First-principles data

## isolated neutral In–Xe atom pair, vs. E$_{cm}$, classical scattering on the repulsive part of V(r), lowest state found
scalar-relativistic LDA results
remark: not checked against measurements
momentum-transfer cross section at 100 eV: 5.81 Å²
momentum-transfer cross section at 300 eV: 3.69 Å²
momentum-transfer cross section at 1000 eV: 2.09 Å²
momentum-transfer cross section at 3000 eV: 1.12 Å²

## amorphous In-Zn mixed oxide with a molar In-to-Zn ratio of 5:1, O atom (bonded to 3 In and 1 Zn; 3.61 Å from the defect) at an O vacancy holding two H (charge 0; as two H on metals; the missing O was bonded to 3 In; nearest metals In at 2.0 Å, In at 2.1 Å, In at 2.3 Å, In at 2.8 Å and In at 3.3 Å)
LAK on r2SCAN geometries results
remark: such values missed their lab check; a learned potential made the glass
electric quadrupole coupling constant C_Q of the O-17 nucleus: -0.86 MHz

## elementary step SiClOC(CH$_{3}$)(CHC(CH$_{3}$)(O))* → SiOC(CH$_{3}$)(CHC(CH$_{3}$)(O))* + Cl* over the Si-terminated NiSi$_{2}$(111) slab
rev-vdW-DF2 results
r(Si···Cl) of the scissile bond in the transition structure: 2.75 Å
modulus of the imaginary harmonic frequency of the transition structure on a rigid slab: 54 1/cm
Q$_{ads}$^TS (Bader, net): -1.67 e
ZPE correction to the forward barrier: -0.03 eV

## gaseous SeH(SMe), name: hydrido(methanethiolato)selenium
ωB97M-V//ωB97X-D3(BJ) results
remark: not checked against measurements
IE_v: 9.15 eV
IE_ad: 8.31 eV
adiabatic electron affinity (AEA): 0.63 eV
first VDE of the corresponding monoanion: 2.00 eV

## cesium (Cs) in Im$\bar{3}$m, no. 229, structure optimized with r2SCAN
HSE results
areal ballistic conductance for transport normal to the (001) plane: 0.241 ×10¹⁵ S/m²
areal ballistic conductance for transport normal to the (110) plane: 0.236 ×10¹⁵ S/m²
areal ballistic conductance for transport normal to the (111) plane: 0.243 ×10¹⁵ S/m²

## dissociative electron capture by gaseous GeF(OH) to form the GeF⁻ anion and neutral OH
CCSD(T)//ωB97X-D3(BJ) results
remark: not checked against measurements
minimum energy thermochemically required for the reaction at 0 K: 3.69 eV

## dissociation of adsorbed CH$_{2}$CH$_{2}$OH into adsorbed CH$_{2}$CHOH and H on W(110)
harmonic transition-state theory on optB88-vdW//rev-vdW-DF2 results
remark: the same calculation in rev-vdW-DF2 missed its lab check on barriers
log10 of the forward rate coefficient in s⁻¹ at 200 °C: 8.8
log10 of the forward rate coefficient in s⁻¹ at 300 °C: 9.4
log10 of the forward rate coefficient in s⁻¹ at 400 °C: 9.9
log10 of the reverse rate constant in s⁻¹ at 300 °C, per site at unit coverages: 4.3

## V_O in a-InGaZnO$_{4}$ (cooling rate 270 K/ps), realization no. 2 of the 168-atom cell, electron chemical potential at the CBM, atomic reference ½O$_{2}$
HSE results
remark: a learned potential made the glass; not checked against measurements; corrected for the glass's own relaxation
combined formation (lowest) and long-range migration energy, E$_{f}$ + E$_{b}$, in the +2 charge state: 3.57 eV

## clean Si(001)-(2×1) under +3.0% biaxial strain, reaction Ge (adatom) + Si (top layer) → Ge (top layer) + Si (adatom) (an adatom's exchange into the top layer), cell cross-section 2.51 nm² parallel to the surface
r2SCAN+rVV10 results
remark: not checked against measurements; a bare dimer is flat rather than buckled in some state; on this stretched face a flat dimer may be lower
activation energy from the start of the reaction path: 1.37 eV
reverse barrier height E$_{b}$,rev: 0.67 eV
overall activation energy, largest rise from any state to a later one: 1.37 eV

## α-cristobalite SiO$_{2}$(101) with 4.9 Q³ silanols/nm², Ga atom (in CH4GaO; bonded to O and C, and to 2 O of the surface) of the adsorbed product of the step O-GaMe2* + H2O → O-GaMe(OH)* + CH4 (earlier: GaMe3 binds at O-H and loses Me as CH4), adsorbed at an areal density of 0.61/nm²
r2SCAN on r2SCAN+rVV10 geometries results
remark: the product may have lower forms
ground-state Bader charge of Ga: 1.69 e
Bader charge of Ga with the core hole (hole charge included): 2.06 e
gain in QTAIM electron population of the adsorbate due to the core hole (exaggerates the charge transfer): 0.25

## TaN in Fm-3m, randomly placed Al atoms on Ta sites, 5.8 per 100 lattice sites, or 12% of the Ta sites
GGA-PBEsol results
remark: the perfect host distorts too
mass per unit volume: 14.3 g/cm^3
relative volume difference from the pristine crystal with the same number of sites (uncertain by 0.5 percentage points or more): -1.9 %

## SrRh2Ge2 in I4/mmm, r2SCAN structure
GGA-PBEsol results
ρ₀λ product along a (constant mean free path approximation): 23.9 ×10⁻¹⁶ Ω m²
c-axis ρ₀λ figure of merit in the constant-mean-free-path approximation: 16.3 ×10⁻¹⁶ Ω m²
resistivity-mean free path product ρλ in the constant-λ approximation (from the orientationally averaged conductivity): 20.7 ×10⁻¹⁶ Ω m²

## β-Si$_{3}$N$_{4}$(0001) surface terminated with 6.0 OH nm⁻² and 6.0 NH nm⁻², reaction O-H* + MoCl5 → O-MoCl4* + HCl at a full inhibitor layer of (dimethylamino)trimethylsilane (bound by SiMe3(NMe2) + H* → SiC3H9* + C2H7N; 2.0 per nm²), less one molecule per cell,, cell footprint 1.50 nm²
HSE06-D3(BJ)//r2SCAN+rVV10 results
remark: not checked against measurements; from a constrained structure, not a true saddle; the slab has a lower form
energy of the transition state with respect to the separated reactants: -0.15 eV
reaction barrier from the adsorbed state: 1.31 eV
inhibitor-induced shift in transition-state energy (inhibited minus uninhibited surface, each at its best site): -0.17 eV

## gaseous AlH(NMe2)2, name: bis(dimethylamido)hydridoaluminium
ωB97M-V without VV10//ωB97X-D3(BJ) results
dipole moment μ: 0.85 D

## dissociation of adsorbed CHCHCHCHC into adsorbed CHCCHCHC and H on Ru(10$\bar{1}$1)
rev-vdW-DF2 results
remark: the saddle is mainly another motion than the bond's breaking
r(C···H) of the scissile bond in the transition structure: 1.25 Å
modulus of the imaginary harmonic frequency of the transition structure on a rigid slab: 58 1/cm
Q$_{ads}$^TS (Bader, net): -1.05 e
ZPE correction to the forward barrier: -0.08 eV

## first transition state in the aqueous cleavage of the Ge-O bond of Ge(OH)3-OGe(OH)3 (a cluster model of GeO2) by H2O2 (keeping its O-O bond), 3 further explicit waters, etchant at 1 mol/L, associative path; at this point: Ge-O forms and H transfer
B3LYP-D4/C-PCM results
interatomic distance r(Ge-O) for the bond to the departing group: 1.802 Å
magnitude of the imaginary frequency ν‡: 475 1/cm
bond-forming Ge–O distance: 2.067 Å
entering group–reaction centre–leaving group angle: 88 degrees

## cleavage of the Te(OH)–O bond in gas-phase TeO(OH)
B2GP-PLYP-D3(BJ)//ωB97X-D3(BJ) results
remark: not checked against measurements
energy required to break the bond at T = 0 K: 3.79 eV

## monoclinic hafnia in P2$_{1}$/c, no. 14, vacancy-mediated sulfur diffusion on the oxygen sublattice, path: the lowest for long-range travel within one plane, charge +2
HSE results
remark: a rival form or path lies close; not checked against measurements
lowest principal component of the activation elastic dipole tensor, transition state minus the orientation average of the ground state (positive if the crystal expands): 0.8 eV
middle eigenvalue of ΔP = P$_{saddle}$ − ⟨P$_{ground}$ state⟩, with ⟨ ⟩ the average over orientations (positive for lattice expansion): 7.3 eV
highest principal value of the activation elastic dipole tensor (saddle point minus orientation-averaged ground state, positive for expansion): 12.0 eV

## clean Mo(110), ordered monolayer of the phosphonic acid C4H11O3P (R-PO(OH)2 → RPO3* + H2, R = butyl), packing density 3.58 molecules/nm², 1 per supercell
optB88-vdW on rev-vdW-DF2 geometries results
remark: not checked against measurements
monolayer formation energy per molecule from the uncoated substrate and the vapor (negative values favorable): -3.85 eV

## a-InGaZnO (In:Ga:Zn = 1:1:4), Zn atom (bonded to 4 O at 1.88 to 2.04 Å), defect-free, melt-quenched sample 2
r2SCAN with semicore states results
remark: such values missed their lab check; a learned potential made the glass
⁶⁷Zn quadrupolar coupling constant C_Q: 32.7 MHz

## Si(100)-(2×1), with one NH2 and one H on each dimer, and every NH2 on the same side of the row, reaction N-H* + SiMe3(NMe2) → N-SiMe3* + HNMe2 (SiMe3(NMe2) = (dimethylamino)trimethylsilane), 1.18 nm² cell, gas at 10 Pa
transition-state theory on ωB97M-V//r2SCAN+rVV10 results
remark: not checked against measurements
Arrhenius-form activation energy for release of the gaseous product from the surface at 250 °C: 0.33 eV
250 °C desorption rate constant of the gaseous product, as log10(k/s⁻¹): 12.4

## the reaction cyclo[CH(CH2CH3)CH2CH2CH2CH2]* → cyclo[C(CH2CH3)CH2CH2CH2CH2]* + H* on Al-terminated RuAl(100)
optB88-vdW//rev-vdW-DF2 results
remark: the same calculation in rev-vdW-DF2 missed its lab check
intrinsic activation energy of the surface step, from the adsorbed reactant: 1.69 eV
transition-state energy relative to the gas-phase reactant: 1.01 eV

## HfF4(100), reaction Hf(CH3)4* → Hf vacancy + Hf(CH3)4(g) at a top Hf atom (originally bonded to 6 F), 1.52 nm² cell
rev-vdW-DF2//r2SCAN+rVV10 results
remark: not checked against measurements
E$_{des}$ of the etch product: 1.45 eV

## amorphous In-Zn oxide (In:Zn = 1:1), Zn atom (neighbours O at 1.97, 1.99, 2.04 and 2.11 Å; nearest metal In at 3.13 Å; 3.66 Å from the defect) at an O vacancy (charge +2; the missing O was bonded to 3 In; nearest metals In at 1.9 Å, In at 2.1 Å, In at 2.6 Å, Zn at 2.9 Å and Zn at 3.3 Å)
LAK on r2SCAN geometries results
remark: such values missed their lab check; a learned potential made the glass
⁶⁷Zn quadrupolar coupling constant C_Q: 18.2 MHz
η$_{Q}$: 0.77